First-principles data

Compound & Space group & Case & Method & Remark & Result & measured \\
\hline
Sn3Ge2SiN8 & Pm & - & HSE06@PBE & - & theoretical widest gap near the Fermi level 2.338 eV; theoretical gap between filled and empty levels 2.338 eV & - \\
SnSi7C8 & R3m & Ga substituting for Si (site 5 of 7), 14.3% Ga & GFN1-xTB (tight binding) & - & theoretical widest gap near the Fermi level 1.292 eV; theoretical gap between filled and empty levels 0.000 eV & - \\
6H-GeC & P63mc & - & HSE06@PBE & - & theoretical widest gap near the Fermi level 2.893 eV; theoretical gap between filled and empty levels 2.893 eV & - \\
boron nitride & Cmc21 & neutral interstitial H atom (H_i), under +1.6% of biaxial strain in the (11-20) plane, 32-atom cell & HSE06@PBE & - & theoretical widest gap near the Fermi level 2.961 eV; theoretical gap between filled and empty levels 2.425 eV; net spin moment of the cell 1 μB; largest spin moment on one atom 0.153 μB & undoped BN (hexagonal, P63/mmc): band gap = 5.96 eV (indirect) \\
ordered In0.75Ga0.25Se0.75S0.25 & P3m1 & - & PBE+D3(BJ) & - & theoretical widest gap near the Fermi level 0.385 eV; theoretical gap between filled and empty levels 0.385 eV & - \\
WMoSe2Te2 & P3m1 & S substituting for Se (next to 3 Mo), 1 in 8 & HSE06@PBE & - & theoretical widest gap near the Fermi level 1.101 eV; theoretical gap between filled and empty levels 1.101 eV & - \\
YSc2InN4 & I-4m2 & - & DFT (r2SCAN) & - & theoretical widest gap near the Fermi level 1.160 eV; theoretical gap between filled and empty levels 1.160 eV & - \\
ordered Cd0.8Zn0.2Te & Cm & neutral missing Te atom (v_Te) (site 1 of 5), 30-atom cell & HSE06@PBE & - & theoretical widest gap near the Fermi level 1.385 eV; theoretical gap between filled and empty levels 1.385 eV & Cd0.8Zn0.2Te (alloy, F-43m): optical gap = 1.57 eV (300 K, transmission cut-on energy, optical transmission) \\
ScSi2NbO8 & I-4m2 & Ta substitutional on Nb (Ta_Nb), 1 in 4 & hybrid DFT (HSE06) & - & theoretical widest gap near the Fermi level 4.497 eV; theoretical gap between filled and empty levels 4.497 eV & - \\
CuPt-ordered InP0.5As0.5 & - & Ge substitutional on In (Ge_In) (next to 3 As and 1 P), 1 in 14 & DFT (r2SCAN) & - & theoretical widest gap near the Fermi level 0.355 eV; theoretical gap between filled and empty levels 0.000 eV & - \\
KYF2I2 & R3m & Te substituting for I (6-fold site), 1 in 8 & PBE+D3(BJ) & doubtful: the moment doesn't fit the electron count, so bands are partly filled on this k-mesh & theoretical widest gap near the Fermi level 1.103 eV; theoretical gap between filled and empty levels 0.000 eV & - \\
LaSi2TaO8 & I-4m2 & neutral missing La atom (v_La), 48-atom cell & LAK & - & theoretical widest gap near the Fermi level 3.639 eV; theoretical gap between filled and empty levels 0.000 eV & - \\
fluorite-type barium difluoride & - & neutral interstitial Li atom (Li_i), 24-atom cell & HSE06@PBE & - & theoretical widest gap near the Fermi level 7.535 eV; theoretical gap between filled and empty levels 0.930 eV; net spin moment of the cell 1 μB; largest spin moment on one atom 0.032 μB & undoped BaF2 (Fm-3m): band gap = 10.5 eV \\
ordered AlP0.8As0.2 & R3m & Ge substitutional on Al (Ge_Al) (site 2 of 5), 6.67% Ge & hybrid DFT (HSE06) & - & theoretical widest gap near the Fermi level 1.366 eV; largest spin moment on one atom 0.126 μB & - \\
InGaO3 & R32 & - & DFT-PBEsol & - & theoretical widest gap near the Fermi level 1.596 eV; theoretical gap between filled and empty levels 1.596 eV & InGaO3 (β-Ga2O3 type, C2/m): band gap = 3.3 eV (approximate) \\
YSc5In2N8 & R3m & - & optB88-vdW & - & theoretical widest gap near the Fermi level 0.661 eV; theoretical gap between filled and empty levels 0.661 eV & - \\